| crystal | space group | functional | result |
|---|---|---|---|
| Ni₂CoCr | I-4m2 | r2SCAN | nearest-neighbour Co–Ni distance 2.48 Å; nearest-neighbour Cr–Ni distance 2.48 Å |
| InS (indium monosulfide) | P6₃/mmc | r2SCAN+rVV10 | Bader partial charge averaged over In sites 0.89 e; Bader partial charge averaged over S sites -0.89 e |
| TlIn2Br4 | C2/m | r2SCAN+rVV10 | mean atoms-in-molecules (AIM) basin volume for Tl 32.7 Å³; mean atoms-in-molecules (AIM) basin volume for In 28.4 Å³; mean atoms-in-molecules (AIM) basin volume for Br 38.3 Å³ |
| NpCs₂F₆ | P-3m1 | r2SCAN+U | atomic volume 20.9 Å³ per atom |
| CrCd₂LiF₈ | Cmmm | r2SCAN + SOC | Cr orbital moment for magnetization along the b axis -0.028 μB; orbital magnetic moment of chromium with spins along the a axis -0.027 μB |
| NbTiRbO₅ | Pnma | HSE06 | theoretical band gap 4.42 eV |
| ZnAg₃F₇ | Cm | r2SCAN | shear modulus 16.0 GPa; Young's modulus of elasticity 43.8 GPa; Poisson coefficient 0.37; density 5.81 g/cm^3; B 45.4 GPa; universal anisotropy 3.1 |
| C6H7ClN2O3 | P21/c | r2SCAN+rVV10 | electron density-of-states effective mass 14 m_e; N_C (300 K) 1.3e+21 per cm³; energy separation to the next conduction band 0.00 eV; m_h 27 m_e; density-of-states mass m_d* for holes 19 m_e; 300 K effective density of valence-band states N_V 2.1e+21 per cm³ |